First-principles data

At the r2SCAN level, NaCl-type CdSe shows a closest Cd–Se contact distance of 2.84 Å.
At the r2SCAN+rVV10 level, CuPt-ordered In2AsP shows a closest In–P contact distance of 2.55 Å and a closest In–As contact distance of 2.61 Å.
According to r2SCAN+U, LTO La2NiO4 has a closest Ni–O contact distance of 1.97 Å and a closest La–O contact distance of 2.34 Å.
According to r2SCAN, tetragonal SrTiO3 (space group P4mm, no. 99) has a closest Ti–O contact distance of 1.88 Å and a closest Sr–O contact distance of 2.72 Å.